Computed values

orthorhombic LiGe3P3 (Pmc2_1) was studied in DFT-LDA, where its directionally averaged hole effective mass (harmonic mean) equals 0.357 m_0.

rhombohedral In2Ga2AlP5 (R3m) (-2.4% biaxial strain in the (0001) plane) was studied in DFT (PBEsol), where its directionally averaged hole effective mass (harmonic mean) equals 0.260 m_0, its E_strained − E_unstrained equals 13.77 meV per atom and its avg. in-plane stress (+ = tension) equals -4.197 GPa.